Simulation summary

We ran MACE-MPA-0 (machine-learned potential) on a Sc-for-Co substitution in tetragonal ZrCo2Si2 (I4/mmm) (substitution level 1/10) and found that its ΔE_sub is 1.78 eV.

When Si substituting for Ga (site 1 of 2) in Mg3Ga (R-3m) (1 in 8) is calculated with PET-OMat-S (machine-learned potential), the ΔE_sub is 0.39 eV.

When Se substituting for Te in Ca4BiTe2Br (I4/mmm) (1 in 10) is calculated with hybrid DFT (HSE06) (remark: doubtful: it includes the strain energy of another functional's geometry), the ΔE_sub is -0.57 eV.

We ran DFT (r2SCAN) on a Sr-for-Ca substitution in orthorhombic dicalcium stannate (Ca2SnO4) (Pbam) (substitution level 1/8) and found that its ΔE_sub is 0.59 eV.

When a P-for-O substitution in rhombohedral RaB2SnO6 (R-3) (substitution level 1/18) is calculated with DFT (r2SCAN) (remark: doubtful: the cell isn't fully relaxed), the ΔE_sub is 6.31 eV.

We ran PET-OMAD-S (machine-learned potential) on an As-for-Sn substitution (site 2 of 2) in rhombohedral Sn3Te4 (R-3m) (substitution level 1/12) (remark: doubtful: it includes the strain energy of another functional's geometry) and found that its ΔE_sub is 0.48 eV.

When a Si-for-Ge substitution in tetragonal AlFrGe (P4/nmm) (substitution level 1/8) is calculated with hybrid DFT (HSE06) (remark: doubtful: it includes the strain energy of another functional's geometry), the ΔE_sub is 0.36 eV.

When a Si-for-Sn substitution in tetragonal ordered ZnSn0.5Ge0.5As2 (I-4) (substitution level 1/5) is calculated with SevenNet-0 (machine-learned potential), the ΔE_sub is 0.06 eV.

We ran DFT (LDA) on a Ge-for-P substitution (site 2 of 4) in monoclinic ordered In0.125Al0.875P0.5As0.5 (Pm) (substitution level 1/16) (remark: doubtful: it includes the strain energy of another functional's geometry) and found that its ΔE_sub is 2.22 eV.

We ran hybrid DFT (HSE06) on a S-for-O substitution in tetragonal InCu6O8 (I4/mmm) (substitution level 1/16) and found that its ΔE_sub is 1.99 eV.

We ran AM05 on Ti substituting for Sr in SrSnO3 (Imma) (1 in 8) (remark: doubtful: it includes the strain energy of another functional's geometry) and found that its ΔE_sub is 2.55 eV.

We ran hybrid DFT (HSE06) on a C-for-N substitution in α-Zr2N2S (substitution level 1/12) (remark: doubtful: it includes the strain energy of another functional's geometry) and found that its ΔE_sub is 4.37 eV.

We ran MS-B86bl on a Cu-for-Co substitution in CsCl-type cobalt monosilicide (substitution level 1/16) (remark: doubtful: it includes the strain energy of another functional's geometry) and found that its ΔE_sub is 1.97 eV.

We ran r2SCAN+rVV10 on a Hf-for-Co substitution in L12 Co3Ta (substitution level 1/24) and found that its ΔE_sub is 1.30 eV.

We ran hybrid DFT (HSE06) on a Te-for-Sb substitution in orthorhombic TlCs2Sb (Imm2) (substitution level 1/9) (remark: doubtful: it includes the strain energy of another functional's geometry) and found that its ΔE_sub is -0.90 eV.

When a Br-for-Cl substitution in cubic NbRb2Cl6 (Fm-3m) (substitution level 1/24) is calculated with DFT (PBEsol), the ΔE_sub is 0.39 eV.

We ran DFT (PBEsol) on an I-for-Te substitution in trigonal SnPb2Se2Te (P-3m1) (substitution level 1/4) and found that its ΔE_sub is -0.12 eV.

We ran BEEF-vdW on a Ge-for-Cr substitution in A15 trichromium silicide (substitution level 1/24) (remark: doubtful: it includes the strain energy of another functional's geometry) and found that its ΔE_sub is 2.09 eV.

We ran DFT (r2SCAN) on a Na-for-Mg substitution (site 1 of 2) in trigonal dimagnesium silicate (Mg2SiO4) (P-3m1) (substitution level 1/12) and found that its ΔE_sub is 4.64 eV.

When a Zr-for-Y substitution in rhombohedral Zn3Au4Y (R-3m) (substitution level 1/4) is calculated with hybrid DFT (HSE06), the ΔE_sub is 1.10 eV.

We ran AM05 on a Ta-for-Ga substitution in wurtzite gallium monoarsenide (substitution level 1/24) (remark: doubtful: it includes the strain energy of another functional's geometry) and found that its ΔE_sub is 2.68 eV.

When a Si-for-Al substitution in orthorhombic ordered Ga0.5Al0.5BAs2 (Amm2) (substitution level 1/4) is calculated with DFT (r2SCAN), the ΔE_sub is 1.62 eV.

When Te substituting for Se (site 1 of 3) in Cd2Hg2SSe3 (Pm) (1 in 12) is calculated with hybrid DFT (HSE06) (remark: doubtful: it includes the strain energy of another functional's geometry), the ΔE_sub is 0.27 eV.

When Hf substituting for Mg in wurtzite MgTe (P63mc) (1 in 18) is calculated with DFT (r2SCAN), the ΔE_sub is 2.96 eV.